Calculated properties

We ran HSE06 on Ba2SrWO6 (Fm-3m) and found that its calculated band gap is 4.28 eV.